Calculated properties

At the HISS level, an O vacancy with added H near the interface of amorphous La2O3 on amorphous SiO2 (6.0 Å into the amorphous SiO2 from interface 1) (remark: one site in one model; the passivant doesn't stay bonded at the defect; includes a wider rearrangement of the stack; its depth differs with its charge; not checked against measurements) shows a hydrogen binding energy (positive when bound, relative to the free atom) for E_F at the top of the valence band of amorphous La2O3 of 7.64 eV.

According to HSE06, N on O's site with added H near the interface of amorphous HfO2 on amorphous InGaZn4O7 (0.5 Å into the amorphous InGaZn4O7 from interface 1) (remark: one site in one model; the defect moves or rebonds away from this site; its depth differs with its charge; the passivant doesn't stay bonded at the defect; includes a wider rearrangement of the stack; not checked against measurements) has a hydrogen binding energy (positive when bound, relative to the free atom) for E_F at the top of the valence band of amorphous InGaZn4O7 of 4.66 eV and a H binding energy with E_F at midgap of a-InGaZn4O7 (free-atom reference, positive = bound) of 3.42 eV.